crystal & space group & method & total-energy difference between valence configurations (trivalent minus divalent) [eV per ion] & volume reduction of the trivalent state relative to the divalent state [%] \\
\hline
Ca3SmMgCu & F-43m & r2SCAN+U & -0.17 & 4.3 \\
EuHfP₂ & R-3m & r2SCAN+U & 0.34 & 6.5 \\
EuNi₄Cu & P-6m2 & r2SCAN+U & -0.12 & 2.8 \\
LiEu₃N₂ & R-3m & r2SCAN+U & 0.01 & 12.5 \\
EuCdPH & R-3m & r2SCAN+U & 1.17 & 10.2 \\
EuIrPt & Imma & r2SCAN+U & 0.32 & 2.6 \\
CaEu4N3 & R3m & r2SCAN+U & 0.12 & 12.2 \\
EuRhH₂ & P4/mmm & r2SCAN+U & 0.73 & 6.4 \\